CCSD(T)//PBE0-D3(BJ) predicts that the gas-phase reaction Fe(CO)5 → Fe(CO)4 + CO (remark: a ground state's spin is unsure; the program warned about an electronic state; a large T1 diagnostic) has a bond dissociation enthalpy at 298 K of 188.2 kJ/mol.